* YScZn2Sn2 (space group P63/mmc): DFT (r2SCAN) interband part of Im ε(ω) at a photon energy of 0.5 eV 12, interband part of Im ε(ω) at a photon energy of 0.75 eV 21, interband part of Im ε(ω) at a photon energy of 1 eV 25, interband part of Im ε(ω) at a photon energy of 1.25 eV 25, interband part of Im ε(ω) at a photon energy of 1.5 eV 38, interband part of Im ε(ω) at a photon energy of 2 eV 23
* TiTaSe₄ (titanium tantalum selenide) (space group P2/m): r2SCAN+rVV10 interband part of Im ε(ω) at a photon energy of 0.5 eV 17, interband part of Im ε(ω) at a photon energy of 0.75 eV 11, interband part of Im ε(ω) at a photon energy of 1 eV 9.8, interband part of Im ε(ω) at a photon energy of 1.25 eV 13, interband part of Im ε(ω) at a photon energy of 1.5 eV 14, interband part of Im ε(ω) at a photon energy of 2 eV 5.4
* Hf2V3Ge (space group P63/mmc): DFT (r2SCAN) interband part of Im ε(ω) at a photon energy of 3 eV 17, interband part of Im ε(ω) at a photon energy of 5 eV 10
* Ca₃Pt₃CuAs₄ (calcium platinum copper arsenide) (space group Pmmm): DFT (r2SCAN) interband part of Im ε(ω) at a photon energy of 0.5 eV 42, interband part of Im ε(ω) at a photon energy of 0.75 eV 18, interband part of Im ε(ω) at a photon energy of 1 eV 13, interband part of Im ε(ω) at a photon energy of 1.25 eV 24, interband part of Im ε(ω) at a photon energy of 1.5 eV 17, interband part of Im ε(ω) at a photon energy of 2 eV 11
* NiPtP (nickel platinum phosphide) (space group P2₁/m): DFT (r2SCAN) interband part of Im ε(ω) at a photon energy of 3 eV 15, interband part of Im ε(ω) at a photon energy of 5 eV 8.2
* UIrGa5 (space group P4/mmm): DFT (r2SCAN) interband part of Im ε(ω) at a photon energy of 0.5 eV 41, interband part of Im ε(ω) at a photon energy of 0.75 eV 41, interband part of Im ε(ω) at a photon energy of 1 eV 40, interband part of Im ε(ω) at a photon energy of 1.25 eV 40, interband part of Im ε(ω) at a photon energy of 1.5 eV 28, interband part of Im ε(ω) at a photon energy of 2 eV 23
* intermetallic BaCaGa₂Al₂ (space group P3̄m1): DFT (r2SCAN) interband part of Im ε(ω) at a photon energy of 0.5 eV 42, interband part of Im ε(ω) at a photon energy of 0.75 eV 20, interband part of Im ε(ω) at a photon energy of 1 eV 17, interband part of Im ε(ω) at a photon energy of 1.25 eV 21, interband part of Im ε(ω) at a photon energy of 1.5 eV 20, interband part of Im ε(ω) at a photon energy of 2 eV 11
* InSnSe (indium tin selenide) (space group P3̄m1): r2SCAN+rVV10 interband part of Im ε(ω) at a photon energy of 3 eV 12, interband part of Im ε(ω) at a photon energy of 5 eV 11
* intermetallic CaLa₃Co (space group Pm3̄m): DFT (r2SCAN) interband part of Im ε(ω) at a photon energy of 3 eV 11, interband part of Im ε(ω) at a photon energy of 5 eV 2.8
* Y₂Co₃Si (yttrium cobalt silicide) (space group P6₃/mmc): DFT (r2SCAN) interband part of Im ε(ω) at a photon energy of 0.5 eV 41, interband part of Im ε(ω) at a photon energy of 0.75 eV 38, interband part of Im ε(ω) at a photon energy of 1 eV 35, interband part of Im ε(ω) at a photon energy of 1.25 eV 34, interband part of Im ε(ω) at a photon energy of 1.5 eV 31, interband part of Im ε(ω) at a photon energy of 2 eV 25
* intermetallic LaY₂Ag (space group P4/mmm): DFT (r2SCAN) interband part of Im ε(ω) at a photon energy of 3 eV 9.1, interband part of Im ε(ω) at a photon energy of 5 eV 4.4
* CaMgNiGe₂ (calcium magnesium nickel germanide) (space group I4̄m2): DFT (r2SCAN) interband part of Im ε(ω) at a photon energy of 3 eV 8.3, interband part of Im ε(ω) at a photon energy of 5 eV 7.4
* Y2AuSn (space group P21/m): DFT (r2SCAN) interband part of Im ε(ω) at a photon energy of 3 eV 8.1, interband part of Im ε(ω) at a photon energy of 5 eV 11
* LaAu2Sn2 (space group P21/m): DFT (r2SCAN) interband part of Im ε(ω) at a photon energy of 0.5 eV 78, interband part of Im ε(ω) at a photon energy of 0.75 eV 41, interband part of Im ε(ω) at a photon energy of 1 eV 30, interband part of Im ε(ω) at a photon energy of 1.25 eV 26, interband part of Im ε(ω) at a photon energy of 1.5 eV 23, interband part of Im ε(ω) at a photon energy of 2 eV 22
* intermetallic ZrRhPdPt (space group Pmmm): DFT (r2SCAN) interband part of Im ε(ω) at a photon energy of 3 eV 32, interband part of Im ε(ω) at a photon energy of 5 eV 9.1
* intermetallic Sr₂RhGa (space group R3m): r2SCAN+rVV10 interband part of Im ε(ω) at a photon energy of 0.5 eV 76, interband part of Im ε(ω) at a photon energy of 0.75 eV 23, interband part of Im ε(ω) at a photon energy of 1 eV 12, interband part of Im ε(ω) at a photon energy of 1.25 eV 9.2, interband part of Im ε(ω) at a photon energy of 1.5 eV 12, interband part of Im ε(ω) at a photon energy of 2 eV 10
* Cu2AgAu9 (space group P4/mmm): DFT (r2SCAN) interband part of Im ε(ω) at a photon energy of 3 eV 8.1, interband part of Im ε(ω) at a photon energy of 5 eV 4.5
* Y₅Se₇ (yttrium selenide) (space group C2/m): r2SCAN+rVV10 interband part of Im ε(ω) at a photon energy of 3 eV 1.8, interband part of Im ε(ω) at a photon energy of 5 eV 9.6
* intermetallic Y₂Pt₄InSn₃ (space group P4̄m2): DFT (r2SCAN) interband part of Im ε(ω) at a photon energy of 0.5 eV 60, interband part of Im ε(ω) at a photon energy of 0.75 eV 41, interband part of Im ε(ω) at a photon energy of 1 eV 22, interband part of Im ε(ω) at a photon energy of 1.25 eV 15, interband part of Im ε(ω) at a photon energy of 1.5 eV 14, interband part of Im ε(ω) at a photon energy of 2 eV 11
* intermetallic Zr₃Zn₄In₂ (space group C2/m): DFT (r2SCAN) interband part of Im ε(ω) at a photon energy of 3 eV 13, interband part of Im ε(ω) at a photon energy of 5 eV 9.2
* intermetallic Co₄In (space group I4/m): DFT (r2SCAN) interband part of Im ε(ω) at a photon energy of 3 eV 10, interband part of Im ε(ω) at a photon energy of 5 eV 6.2
* MgIrPtGa (space group F-43m): DFT (r2SCAN) interband part of Im ε(ω) at a photon energy of 3 eV 11, interband part of Im ε(ω) at a photon energy of 5 eV 6.1
* ScCo3B (space group Pm-3m): DFT (r2SCAN) interband part of Im ε(ω) at a photon energy of 0.5 eV 25, interband part of Im ε(ω) at a photon energy of 0.75 eV 30, interband part of Im ε(ω) at a photon energy of 1 eV 27, interband part of Im ε(ω) at a photon energy of 1.25 eV 27, interband part of Im ε(ω) at a photon energy of 1.5 eV 35, interband part of Im ε(ω) at a photon energy of 2 eV 22
* La3AgZn8 (space group R3m): DFT (r2SCAN) interband part of Im ε(ω) at a photon energy of 3 eV 11, interband part of Im ε(ω) at a photon energy of 5 eV 6.4